According to rev-vdW-DF2//r2SCAN+rVV10, Hf(NMe2)4 adsorbed on GaAs(100)-(2×2), ending in As-S pairs (associative (non-dissociative) adsorption at 0.78 nm⁻²) (remark: not checked against measurements; a bond of the surface opens) has an adsorption energy, defined as E(adsorbate/surface) − E(surface) − E(free adsorbate) of -1.02 eV.
According to DFT (PBEsol), Hf (#194) (under (0001)[1-100] shear, all other stress components relaxed) (remark: not checked against measurements) has an engineering shear strain γ at the ideal shear strength of 15.8 %.
According to r2SCAN+rVV10, the band of the bend of CH bonded to two C (mixed with the skeletal bend at C bonded to two C and Si; the 8th highest in wavenumber of 9 such; one mode per cell) at the reacting site after the step N-H* + SiPh(OMe)3 → N-SiPh(OMe)2* + MeOH on (0001) surface of β-Si3N4 bearing 6.0 NH2 and 6.0 NH per square nanometer (simulation cell of 1.5 nm²) (remark: not checked against measurements; the product may have lower forms) has an I_IR per cell (E ⊥ surface) of 7.5 km/mol.
At the RPBE//rev-vdW-DF2 level, AlH(CH3)2Cl* dissociation to AlH(CH3)Cl* + CH3* on Ni2Al3(10-11)-Al (remark: this method puts whole depositions too far uphill) shows a reaction energy with each species adsorbed separately of -0.55 eV.